Simulation summary

compound & symmetry & method & atomic volume [Å3/atom] \\
\hline
K$_2$CdSiSe$_4$ & I$\bar{4}$2m & PBEsol & 31.5 \\